{"compound": "TlLaO3", "space_group": "P2_1/m", "method": "HSE06", "volume [Å³ per atom]": 18}
{"compound": "VFeCo4Ga2", "space_group": "I4_1/amd", "method": "r²SCAN", "bulk modulus [GPa]": 205}
{"compound": "BaLaO", "space_group": "P4/nmm", "method": "r2SCAN+rVV10", "remark": "the magnetic order is undecided", "net moment [μB per atom]": 0.0}
{"compound": "Ni3AlO6", "space_group": "R3", "method": "r2SCAN+U", "volume [Å³ per atom]": 9}